Crystal  Symmetry  experimental value  Method  Remark  ΔHf [eV/atom]
In₂CF₂  R3̄m  -  r2SCAN+D3(BJ)  -  -0.98
NbFePd₄  Cmmm  -  HSE06  doubtful: it includes the strain energy of another functional's geometry  -0.39
TiPdPb  F4̄3m  -  PET-OMat-S+D3(BJ) (machine-learned potential)  -  -0.27
Sr2Au6Sn  C2/m  -  SOGGA11  doubtful: it relaxed to a cell whose proportions differ from the given one's by over 8%  -0.47
MnNi2Li  Fm-3m  -  GGA-PBEsol  -  0.03
Tl₃MnCl₅  I4/mcm  -  HSE06  -  -1.26
In₂Al₅P₅As₂  R3m  -  MACE-MPA-0 (machine-learned potential)  -  -0.45
β-NiGa  -  formation enthalpy -91 kJ/mol, or -0.47 eV/atom (B2)  rSCAN  -  -0.38
MnNi₃Se₂S₂  Cmm2  -  GGA-PBEsol  -  -0.49
C₃₂H₃₄N₂O₂Se₂  P1̄  -  rVV10  -  -0.15
W₇Rh₆  R3̄m  -  SevenNet-0 (machine-learned potential)  -  -0.12
Ca₃Cu₃As₂Sb  P6̄2m  -  MS1  -  -0.71
CaCu₂Sn₂  C2/m  -  revTPSS  doubtful: it includes the strain energy of another functional's geometry  -0.35
TaNbNiAl  F4̄3m  -  r2SCAN+rVV10  -  0.05
W4Te7Se  Cm  -  r2SCAN+rVV10  -  -0.14
Hf₄AuHgC₂  P6̄m2  -  PET-OMAD-S (machine-learned potential)  -  -0.75
ScNbNi₄Al₂  P6̄m2  -  GGA-PBEsol  -  -0.54
Cd₂BiCl  R3m  -  GGA-PBEsol  -  -0.18
Cs₂Na₂HfSe₄  C222  -  vdW-DF3-opt1  doubtful: it includes the strain energy of another functional's geometry  -1.28
LaCu₆As₂  P4/mmm  -  SevenNet-0 (machine-learned potential)  -  -0.31
Cu₃AsS₄  P4̄3m  Cu3AsS4 (phase not stated): formation enthalpy -172.2 kJ/mol (298 K, EMF)  LDA  doubtful: it includes the strain energy of another functional's geometry  -0.31
Ag₃SbTe₄  C2/m  -  GGA-PBEsol  -  -0.04
PbSnSeTe  P4mm  -  WC  doubtful: it includes the strain energy of another functional's geometry  -0.37
SrCrF6  Fm-3m  -  SCAN  doubtful: it includes the strain energy of another functional's geometry  -3.30
CoAu5  Cmmm  -  WC  not the ground state; doubtful: it includes the strain energy of another functional's geometry  0.16
La₄AsTe₃  Cmmm  -  PET-MAD-S 1.6 (machine-learned potential)  -  -1.89
AlSBr  R3m  -  r2SCAN+D3(BJ)  -  -1.36
GeSb2S4  I-4m2  -  r2SCAN+SOC  doubtful: it includes the strain energy of another functional's geometry  -0.15
NaBrF₆  R3̄m  -  GGA-PBEsol  -  -1.46
BeNa₂SiTeSe₃  P1  -  r²SCAN  doubtful: it includes the strain energy of another functional's geometry  -0.87
Sr2Zn2InGa5  C2  -  GAM  -  -0.14
Co₆Pt₂SiGe₃  P3m1  -  LDA  doubtful: it includes the strain energy of another functional's geometry  -0.27